1. (100)-oriented orthorhombic O4 Ta1 V1 surface (space group Cmmm, #65), film thickness 6.6 Å: vdW-DF magnetic moment 0.30 μB/atom
2. (110)-oriented Heusler Ni2MnSn surface (space group Fm-3m, #225), film thickness 4.2 Å: PBEsol magnetic moment 1.13 μB/atom
3. (11-20)-oriented delafossite PtCoO2 surface, film thickness 7.0 Å: r2SCAN magnetic moment 0.22 μB/atom
4. hexagonal Co1 Ge1 Ti1 (space group P-62m, #189): LDA magnetic moment 0.00 μB/atom
5. (001)-oriented cubic Al12 Mn1 surface (space group Im-3, #204), film thickness 3.7 Å: r2SCAN magnetic moment 0.25 μB/atom
6. (0001)-oriented hcp Ni surface (space group P6_3/mmc, #194), film thickness 16.1 Å: PBEsol magnetic moment 0.64 μB/atom
7. (110)-oriented orthorhombic Co1 Mn1 Ni1 Pd1 surface (space group Pmm2, #25), film thickness 4.2 Å: r2SCAN magnetic moment 1.81 μB/atom
8. (001)-oriented orthorhombic Co4 Cu1 surface (space group Immm, #71), film thickness 12.2 Å: LDA magnetic moment 1.29 μB/atom
9. cubic Fe1 In2 O4 (space group Fd-3m, #227): LDA magnetic moment 0.59 μB/atom
10. (111)-oriented cubic Co surface (space group Fd-3m, #227), film thickness 5.6 Å: r2SCAN+rVV10 magnetic moment 1.87 μB/atom
11. trigonal Cr1 N2 Nb1 (space group P3m1, #156): r2SCAN magnetic moment 0.39 μB/atom
12. Br2 Cd1 Cl2 Mn1, nanosheet: rSCAN magnetic moment 0.83 μB/atom